Computed values

Formula & Symmetry & System & Theory & Remark & Result \\
\hline
SiO2 & - & recoiling Si atom, α-quartz structure, bonded to 4 O, 180-atom cell at 0 K, kicked about 3° off the line of one of its bonds, away from that neighbour, 66° from pointing at a bonded neighbour, 68° from the c axis, on a line that passes 1.4 Å from the Si atom 4.7 Å ahead, one trajectory after a recoil of 39.1 eV & r2SCAN molecular dynamics & - & ΔE_pot at 37.21 fs (relative to the pristine crystal) 27.30 eV; ΔE_pot at 55.77 fs (relative to the pristine crystal) 30.00 eV; ΔE_pot at 81.69 fs (relative to the pristine crystal) 30.90 eV; ΔE_pot at 123.84 fs (relative to the pristine crystal) 31.18 eV; ΔE_pot at 186.12 fs (relative to the pristine crystal) 28.46 eV; ΔE_pot at 276.51 fs (relative to the pristine crystal) 24.45 eV \\
breaking of the Si-O bond in a cluster model of SiO2, SiF3-OSi(OH)3, on reaction with NH3 in the aqueous phase & - & 3 further explicit waters, etchant at 1 mol/L, associative path & LC-ωPBE-D3(BJ)/SMD//B3LYP-D4 & this method missed its lab check; the change with temperature is unreliable & common logarithm of the transition-state theory (TST) rate per bond per second in 1 molar etchant at 80 °C 1.5 \\
CH adsorbed on Ir(111) precovered with 5.8 CH per nm² & - & 1.03 nm² cell & rev-vdW-DF2 & - & net Bader charge of the adsorbate -0.30 e; adsorbate-induced work function change -0.18 eV; highest harmonic vibrational frequency of the adsorbate 3025 1/cm \\
Si-N bond-breaking reaction in wet etching of silicon nitride by aqueous F⁻ (cluster model Si(NH2)3-N(SiH3)2) & - & 3 further explicit waters, etchant at 1 mol/L, associative path & LC-ωPBE-D3(BJ)/SMD//B3LYP-D4 & this method missed its lab check; ωB97M-V's Si-N barriers are far below those from measured etch rates & free energy of activation ΔG_act (25 °C, max. rise from reactants or any prior minimum) 98.9 kJ/mol; common logarithm of the transition-state theory (TST) rate per bond per second in 1 molar etchant at 25 °C -4.5 \\
cubic indium phosphide & F-43m, cubic & point defect O_{P}, charge 0, spin 1/2, about Td symmetry, nucleus: O with 4 In at 2.30 to 2.32 Å, part of the defect and with the most spin & DFT-HSE06 & - & ¹⁷O principal hyperfine coupling constant (smallest in magnitude) -355 MHz; ¹⁷O HFC principal value Aii (second largest in magnitude) -355 MHz; largest-magnitude principal value of the ¹⁷O hyperfine tensor -355 MHz; A_iso^core(¹⁷O) -13.9 MHz \\
CoSi2 (cobalt disilicide) & Fm-3m, cubic & Ru impurity, rich limits set by the pure elements or spontaneous vacancies, ignoring other compounds & RPBE on r2SCAN geometries & not checked against measurements & Co-rich equilibrium activation enthalpy of interstitial diffusion, with its most stable site as the zero of energy 2.44 eV; Si-rich equilibrium activation enthalpy of interstitial diffusion, with its most stable site as the zero of energy 2.52 eV \\
aqueous cleavage of the Si-H bond of Si(BH3⁻)(SiH3)(OH)-H (a cluster model of silicon with boron) by water & - & 3 further explicit waters, in pure water, direct path with no adduct & r2SCAN-D4/SMD//B3LYP-D4 & this method missed its lab check & free energy of activation ΔG_act (25 °C, max. rise from reactants or any prior minimum) 126.0 kJ/mol; log₁₀(k_TST/s⁻¹) per bond (pure H₂O, 25 °C) -9.3 \\
chlorine interstitial (Cl_i) in amorphous Ga-Zn oxide with Ga:Zn = 5:1 & - & at a site where it rests at charge -1 as a chloride ion, with Cl bonded to Ga at 2.28 Å, Ga at 2.60 Å, Fermi level at the conduction band minimum, against ½Cl2 & DFT-r2SCAN & a learned potential made the glass; not checked against measurements; one site in one model & E_form, charge state -1 -1.08 eV \\
IrAl(100) surface & Pm-3m, cubic & outer planes as cut: Al/Ir/Al/Ir at depths of 0.0/1.5/3.0/4.5 Å & optB88-vdW//rev-vdW-DF2 & not checked against measurements & E_vac − EF 4.54 eV \\
the gas-phase dissociative ionization e⁻ + NHCl → NCl + H⁺ + 2 e⁻ & - & - & B2GP-PLYP-D3(BJ)//ωB97X-D3(BJ) & not checked against measurements & reaction threshold energy from thermochemistry at 0 K 16.79 eV \\
In-Ga-Zn oxide (amorphous, 3:2:1 metal atomic ratio) & - & In atom (with a share of the trapped electrons; neighbours O at 2.10, 2.27, 2.30, 2.39 and 2.47 Å; nearest metal In at 2.89 Å; 2.82 Å from the defect) at interstitial H (charge -1; as a hydroxyl; nearest metals Ga at 2.3 Å, Zn at 2.5 Å, Ga at 2.6 Å, In at 2.8 Å and In at 2.8 Å) & LAK on r2SCAN geometries & such values missed their lab check, which had only other elements; a learned potential made the glass; metals trap two of the electrons, and in HSE06 such forms are almost never as stable as charge +1; includes a lasting rearrangement of the glass & ¹¹⁵In nuclear quadrupole coupling constant (C_Q) -270 MHz; asymmetry ηQ of the quadrupole coupling tensor 0.08 \\
dissociative attachment of a free electron to an isolated FeBr molecule producing Fe and Br⁻ & - & - & B2GP-PLYP-D3(BJ)//ωB97X-D3(BJ) & not checked against measurements; a ground state's spin is unsure & reaction threshold energy from thermochemistry at 0 K -0.43 eV \\
H-covered Si(001)-2×1 & - & band of the scissor of GeH2 bonded to two Si (2 modes per cell) at the reacting site before the step H* + H* → H2(g) (with one atom from each of two neighbouring top atoms that aren't dimerised (GeH-H and GeH-H); each site atom also has an outer H), 2.4 nm² cell & r2SCAN+rVV10 & - & lower end of the band's harmonic frequency range 838 1/cm; ω_harm (highest mode of the band) 856 1/cm; harmonic vibrational frequency for an electric field normal to the surface 856 1/cm; ω_harm (E ∥ surface) 838 1/cm \\
Cu(111) (clean surface) & - & ordered monolayer of the phosphonic acid C6H7O3P (R-PO(OH)2 → RPO3* + H2, R = phenyl), 3.64 molecules per nm², 1 per cell & rev-vdW-DF2 & - & average number of molecule–surface bonds 4 per molecule; mean d(O_mol–Cu_surf) 2.03 Å \\
gas-phase ion-pair formation e⁻ + BMe2Cl → BMe2⁺ + Cl⁻ + e⁻ & - & - & CCSD(T)//ωB97X-D3(BJ) & not checked against measurements & reaction threshold energy from thermochemistry at 0 K 7.88 eV \\
Si dangling bond with mixed back-bonding (two C, one N) near nitrided-SiO$_{2}$-covered 4H-SiC(11-20) & - & 0.6 Å into the 4H-SiC from interface 1, total charge -1, reaction: Si-H + H in a bond of the channel → bare Si + H2 & DFT-r2SCAN & one path at one site in one model; more than one step, with one saddle converged; only H's modes are counted, with one too many at the saddle; the same calculation in HSE06 missed its lab check & ZPE correction to the forward barrier (H) -0.019 eV; zero-point energy of the transition state minus that of the reactant state, with deuterium -0.014 eV; ZPE correction to the reverse activation energy (H) 0.075 eV; zero-point shift of the backward barrier, ²H 0.053 eV; change in reaction energy due to zero-point energy, for hydrogen -0.095 eV; ΔZPE of reaction for D -0.067 eV \\